DFT results

We ran HSE06+rVV10 on r2SCAN+rVV10 geometries on one Ni atom on free-standing monolayer 1H-WSe2 with two neighbouring empty Se columns (remark: not checked against measurements; assumes that the spin changes freely; leaving the opening costs more) and found that its activation energy for penetration of the sheet from its lowest-energy site is 1.15 eV. We ran r2SCAN+rVV10 on one Li atom on suspended single-layer 1H-WSe₂ containing one W vacancy (remark: not checked against measurements; leaving the opening costs more) and found that its activation energy for penetration of the sheet from its lowest-energy site is 0.95 eV. We ran RPBE on r2SCAN+rVV10 geometries on free-standing h-BN monolayer with one B vacancy, the 3 atoms bordering it swapped for O, plus one Nb adatom (remark: not checked against measurements; assumes that the spin changes freely) and found that its activation energy for penetration of the sheet from its lowest-energy site is 1.73 eV. When one Rh atom on suspended single-layer 1H-TaS₂ containing one Ta vacancy is calculated with RPBE on rev-vdW-DF2 geometries (remark: not checked against measurements; leaving the opening costs more), the activation energy for penetration of the sheet from its lowest-energy site is 3.77 eV. When one N atom on free-standing pristine monolayer 1H-WS2 is calculated with RPBE-D3(0) on r2SCAN+rVV10 geometries (remark: r2SCAN+rVV10 missed the one such barrier measured; bonds of the sheet break open; the atom probably desorbs more easily than it passes; a lower state that displaces an atom of the sheet isn't counted; partly strain, at r2SCAN+rVV10's lattice constant), the barrier to pass through the sheet from its deepest site is 1.34 eV. When one Fe atom on a free-standing h-BN sheet, one layer thick, with a 21.8° grain boundary built from 5-7 dislocation cores with N-N bonds is calculated with HSE06+rVV10 on r2SCAN+rVV10 geometries (remark: not checked against measurements), the activation energy for penetration of the sheet from its lowest-energy site is 1.73 eV. We ran RPBE on r2SCAN+rVV10 geometries on one Al adatom on free-standing monolayer 1H-MoS₂ with a 21.8° pentagon-heptagon tilt boundary containing S-S bonds (remark: not checked against measurements; the highest hop lies on one face, not in the crossing; leaving the opening costs more) and found that its activation energy for penetration of the sheet from its lowest-energy site is 1.44 eV. When Au adatom on free-standing 1H-MoS₂ monolayer with a MoS_3 vacancy cut from the upper face, one Mo removed with three of its S neighbours is calculated with rev-vdW-DF2 on r2SCAN+rVV10 geometries (remark: not checked against measurements; leaving the opening costs more), the activation energy for penetration of the sheet from its lowest-energy site is 0.69 eV.